Computed values

The initial uptake of tetrakis(ethylmethylamido)hafnium after the inhibitor acetylacetone (enol) (100 Pa; a full layer wherever it stays) on pair of bare W(110) and, as its reference, amorphous SiO2 with 4.1 OH/nm² (precursor partial pressure 10 Pa) was studied in transition-state theory on r²SCAN+rVV10 (no better than guessing on published processes) (remark: this method missed its lab check on sticking probabilities; first steps on ideal surfaces, not a film's selectivity; one patch of a glass that a learned potential made; the slab has a lower form; this approach missed its lab check on selectivity; uptake on SiO2 may be too high), where its log10 of the uptake rate ratio of W(110) to SiO2 at 150 °C equals -23.7, its log10 of the uptake rate ratio of W(110) to SiO2 at 250 °C equals -21.4 and its log10 of the uptake rate ratio of W(110) to SiO2 at 350 °C equals -19.7.